First-principles data

Formula & Space group & Case & Method & Remark & Formation energy [eV] \\
\hline
ordered GaP$_{0.75}$As$_{0.25}$ & Amm2 & neutral point defect V$_\text{P}$ (site 2 of 2), 32-atom host supercell, chemical potentials taken from the elemental phases & r2SCAN & - & 3.8 \\
ordered In$_{0.4}$Al$_{0.6}$P$_{0.4}$As$_{0.6}$ & Cm & neutral point defect As$_\text{In}$ (next to 3 As and 1 P), 30-atom host supercell, chemical potentials taken from the elemental phases & LDA & - & 1.6 \\
spinel cadmium chromium sulfide & - & neutral point defect V$_\text{Cr}$, 28-atom host supercell, chemical potentials taken from the elemental phases & SevenNet-0 (machine-learned potential) & - & 3.6 \\
manganese sulfide & R-3m & neutral point defect H$_\text{i}$, 28-atom supercell, Mn-rich conditions & PW91 & doubtful: it includes the strain energy of another functional's geometry & 1.7 \\
ordered W$_{0.5}$Mo$_{0.5}$SeTe & P3m1 & neutral point defect Mo$_\text{i}$, 24-atom host supercell, chemical potentials taken from the elemental phases & r2SCAN & doubtful: it includes the strain energy of another functional's geometry & 4.9 \\
Hf3ZrO8 & I-42m & neutral Zr-on-Hf antisite (site 2 of 2), 48-atom cell, from the pure elements & PBEsol & doubtful: it includes the strain energy of another functional's geometry & 0.3 \\
TaNb3O8 & Cmmm & neutral Nb vacancy (site 2 of 2), 24-atom cell, from the pure elements & PBEsol & - & 1.4 \\
CoSiTi & P31m & neutral point defect V$_\text{Co}$, 27-atom host supercell, chemical potentials taken from the elemental phases & r2SCAN & - & 2.4 \\
cesium calcium hydride & R-3m & neutral point defect O$_\text{i}$, 45-atom supercell, -1% in-plane biaxial strain, (111)-oriented in the ordered crystal's frame, pure-element reservoirs & LDA & - & -4.2 \\
Al$_{3}$As$_{2}$P & I-4m2 & neutral point defect V$_\text{Al}$ (next to 4 As), 30-atom host supercell, chemical potentials taken from the elemental phases & MACE-MPA-0 (machine-learned potential) & - & 3.5 \\
Ge$_{2}$Hf$_{2}$NiPt & P-4m2 & neutral point defect V$_\text{Ni}$, 24-atom host supercell, chemical potentials taken from the elemental phases & PET-OMat-S (machine-learned potential) & - & 1.9 \\
ordered CdS$_{0.5}$Se$_{0.5}$ & P3m1 & neutral point defect Se$_\text{S}$ (site 1 of 2), 32-atom host supercell, chemical potentials taken from the elemental phases & PBEsol & - & 0.1 \\
ordered In$_{0.5}$Ga$_{0.375}$Al$_{0.125}$N & P-4 & neutral point defect N$_\text{i}$, 32-atom host supercell, chemical potentials taken from the elemental phases & SevenNet-l3i5 (machine-learned potential) & - & 2.8 \\
Co$_{2}$Ta & R-3m & neutral point defect Ta$_\text{Co}$ (site 1 of 2), (111) biaxial strain ε = +1%, 24-atom cell, Co-rich limit & PBEsol & - & 1.4 \\
ordered Mg$_{0.5}$Hg$_{0.5}$I$_{2}$ & P2$_{1}$/m & neutral point defect V$_\text{I}$ (site 3 of 4), 24-atom host supercell, chemical potentials taken from the elemental phases & PET-OMat-S+D3(BJ) (machine-learned potential) & - & 2.2 \\
CHfN$_{3}$Ti$_{3}$ & R3m & neutral point defect Ti$_\text{Hf}$, 32-atom host supercell, chemical potentials taken from the elemental phases & PBE & - & -0.1 \\
Ni3Sn & P63/mmc & neutral Sn vacancy, 24-atom cell, Sn-rich & SevenNet-l3i5 (machine-learned potential) & - & 2.6 \\
MoS$_{6}$W$_{2}$ & Cm & neutral point defect O$_\text{i}$, 27-atom host supercell, chemical potentials taken from the elemental phases & PBE+D3(BJ) & - & 1.9 \\
ordered MoS$_{0.5}$Te$_{1.5}$ & P3m1 & neutral point defect V$_\text{Te}$ (site 2 of 3), 24-atom host supercell, chemical potentials taken from the elemental phases & PET-OMat-S (machine-learned potential) & doubtful: it includes the strain energy of another functional's geometry & 2.4 \\
ordered InP$_{0.5}$Sb$_{0.5}$ & P3m1 & neutral point defect P$_\text{Sb}$, 36-atom host supercell, chemical potentials taken from the elemental phases & PET-OMAD-S (machine-learned potential) & - & -0.4 \\
HfO$_{6}$SnSr$_{2}$ & C2/m & neutral point defect V$_\text{O}$ (4-fold site), 30-atom host supercell, chemical potentials taken from the elemental phases & MACE-MPA-0 (machine-learned potential) & - & 5.0 \\
alumina & R-3 & neutral point defect V$_\text{Al}$ (site 3 of 3), 40-atom supercell, Al-rich conditions & r2SCAN & - & 11.8 \\
CWZr & P3m1 & neutral point defect V$_\text{W}$, 27-atom host supercell, chemical potentials taken from the elemental phases & r2SCAN & - & 3.8 \\
O$_{6}$Pb$_{2}$SnTi & P4mm & neutral point defect Li$_\text{i}$, 30-atom host supercell, chemical potentials taken from the elemental phases & revTPSS & doubtful: it includes the strain energy of another functional's geometry & 0.1 \\
Mo$_{3}$NbS$_{8}$ & P-6m2 & neutral point defect V$_\text{S}$ (site 3 of 4), 36-atom host supercell, chemical potentials taken from the elemental phases & PBE+D3(BJ) & - & 3.3 \\
ordered AlAs$_{0.75}$P$_{0.25}$ & P-43m & neutral point defect H$_\text{i}$, 32-atom host supercell, chemical potentials taken from the elemental phases & PBEsol & - & 1.9 \\
ordered W$_{0.5}$Mo$_{0.5}$Se$_{1.25}$Te$_{0.75}$ & Cm & neutral point defect W$_\text{i}$, 24-atom host supercell, chemical potentials taken from the elemental phases & rev-vdW-DF2 & - & 4.6 \\
C54 titanium disilicide & - & neutral point defect V$_\text{Si}$, 36-atom supercell, Ti-rich conditions & PBEsol & - & 1.9 \\
Cd3ZnS4 & P3m1 & neutral Cd-on-Zn antisite, 32-atom cell, from the pure elements & PBEsol & - & 0.2 \\
ordered W$_{0.5}$Mo$_{0.5}$S$_{0.5}$Se$_{1.5}$ & P3m1 & neutral point defect Se$_\text{W}$, 24-atom host supercell, chemical potentials taken from the elemental phases & r²SCAN+rVV10 & doubtful: it includes the strain energy of another functional's geometry & 5.7 \\
YSc5In2N8 & R3m & neutral Cu interstitial, 48-atom cell, from the pure elements & r2SCAN & - & 4.8 \\
BaSr4O5 & Immm & neutral O vacancy (site 1 of 3), 30-atom cell, from the pure elements & PBEsol & - & 6.4 \\